First-principles data

clean (0001) surface of ruthenium, surface Ru atom (bonded to 9 Ru, and to Mo of the adsorbate; 0.1 Å below the adsorbate-free surface's top heavy atom) beside intact adsorbed MoO2Cl2, adsorbed at a surface density of 0.99 × 10¹⁴ per cm² by RPBE ΔSCF on r2SCAN+rVV10 geometries (remark: its lab check passed, but had no case like this; partly dissociated, with a bond stretched by over 18%; at best metastable, as a reacted form is lower) -> binding energy of the Ru 3d5/2 photoemission line (zero at the Fermi level, calibrated using one measured line) 279.73 eV, EB(Ru 3d5/2) − EB(substrate Ru 3d5/2) -0.27 eV
bare RuAl(110) surface, surface Ru atom (bonded to H, 6 Al and 4 Ru, and to Si of the adsorbate; 0.2 Å above the adsorbate-free surface's top heavy atom) beside reacted SiH(NMe2)3 (split into C6H18N3Si (on Ru) and H (on Ru)), adsorbed at a surface density of 1.00 × 10¹⁴ per cm² by r2SCAN ΔSCF on r2SCAN+rVV10 geometries (remark: its lab check passed, but had no case like this; its calibration, in a metal, may not carry over; other products may be lower) -> binding energy of the Ru 3d5/2 photoemission line (zero at the Fermi level, calibrated using one measured line) 278.96 eV